Calculated properties

Formula; System; Theory; Remark; Diffuseness 1 - p of electron scattering (share of drift momentum lost, 0 if specular); Added resistivity times thickness per surface of a thick film [μΩ cm nm]
bcc Mo(100) with 3.8 × 10¹⁴ atoms/cm² of randomly deposited Cl after a post-deposition anneal; mean of 2 samples, 159 Å² surface cell; PBEsol + Boltzmann transport; "the same calculation in r2SCAN missed its lab check; the bare face reconstructs in this cell"; 0.745; 9.12